* GeScSbS4 [#119]: DFT (PBEsol) volume 21 Å³/atom